First-principles data

tetragonal ZnAgAu2Sc2Mg2 (P-4m2), neutral antisite silver on the gold sublattice (site 2 of 2), 32-atom cell, from the pure elements; HSE06 (remark: doubtful: it includes the strain energy of another functional's geometry); formation enthalpy 1.09 eV
tetragonal strontium metatantalate (SrTa2O6) (P4/mmm), neutral vacancy on the strontium sublattice, 36-atom cell, from the pure elements; r²SCAN; formation enthalpy 10.12 eV
tetragonal NaK2SbO4 (I-4), neutral vacancy on the potassium sublattice (site 2 of 2), 32-atom cell, from the pure elements; MACE-MPA-0+D3(BJ) (machine-learned potential); formation enthalpy 3.28 eV
trigonal Bi2ScBa3O9 (P-3m1), neutral vacancy on the bismuth sublattice, 30-atom cell, from the pure elements; HSE06 (remark: doubtful: it includes the strain energy of another functional's geometry); formation enthalpy 9.91 eV
tetragonal MnCuTlSe2 (I-4m2), neutral vacancy on the copper sublattice, 25-atom cell, from the pure elements; r²SCAN (remark: not the ground state); formation enthalpy 0.06 eV
Sc6PtSe2 (P-62m), neutral Sc vacancy (11-fold site), 27-atom cell, from the pure elements; r²SCAN+SOC (remark: doubtful: it includes the strain energy of another functional's geometry); formation enthalpy 1.00 eV
trigonal SnNbS2Se2 (P-3m1), neutral sulfur self-interstitial, 24-atom cell, from the pure elements; HSE06+D3(BJ) (remark: doubtful: it includes the strain energy of another functional's geometry); formation enthalpy 0.57 eV
monoclinic Ni4Pt3Co2 (C2/m), neutral vacancy on the platinum sublattice (next to 3 Co, 7 Ni and 2 Pt), 36-atom cell, from the pure elements; PBEsol; formation enthalpy 2.14 eV
orthorhombic Al2InNP2 (Imm2), neutral vacancy on the indium sublattice, 30-atom cell, from the pure elements; PET-OMat-S (machine-learned potential); formation enthalpy 3.76 eV
monoclinic SbTe5 (P2/m), neutral vacancy on the tellurium sublattice (next to 6 Te), 48-atom cell, Sb-rich; rVV10 (remark: doubtful: it includes the strain energy of another functional's geometry); formation enthalpy 0.84 eV
trigonal In5ScN6 (P3m1), neutral vacancy on the indium sublattice (site 5 of 5), 36-atom cell, from the pure elements; r²SCAN; formation enthalpy 6.57 eV
hexagonal Cu2Ni3La (P6/mmm), neutral vacancy on the copper sublattice, 36-atom cell, from the pure elements; HSE06 (remark: doubtful: it includes the strain energy of another functional's geometry); formation enthalpy 0.67 eV